Calculated properties

CoPSe [P2₁3, no. 198], (001) facet, 13.8 Å film / DFT (r2SCAN) / ionization energy: 5.22 eV
Ba₃MnN₃ [P6₃/m, no. 176] / optPBE-vdW / N(E) within ~0.4 eV of E_F: 0.497 states/eV per atom / spin polarisation in the vicinity of the Fermi level: 54.09 % / maximum atom-resolved spin moment: 0.888 μB
MnNi₅P [P4/mmm, no. 123], Pt-for-Ni substitution (PtNi) (11-fold site), 1 in 20 / hybrid DFT (HSE06) (remark: doubtful) / substitution energy E_sub: -0.46 eV
In₃GaTeSe₃ [Pm, no. 6], nanosheet, 2 layers / MVS / hole conductivity effective mass (directional harmonic mean): 5.008 m_0
Ba₂Pd₃As₃ [Immm, no. 71] / DFT-PBEsol / N(E) within ~0.4 eV of E_F: 0.376 states/eV per atom
Zr₄CoGa [P4/mcc, no. 124], (101) facet, 4.1 Å film / PET-OMat-S (machine-learned potential) / γ_surf: 1.59 J/m2
SrCo₄Ge₆, (001)-oriented film, about 8 Å thick (on the ordered crystal's own axes), with Sn for the outermost Ge / DFT (r2SCAN) / work function: 4.72 eV
U₃Fe₂PtGa₃ [P3, no. 143], Au-for-Fe substitution (AuFe) (next to 6 Ga and 3 U), 1 in 6 / DFT (LDA) (remark: doubtful) / substitution energy E_sub: 0.24 eV